First-principles data

DFT-PBE gives monoclinic Ni3CoFe2 in C2, No. 5 an atomic volume of 11.2 Å3/atom.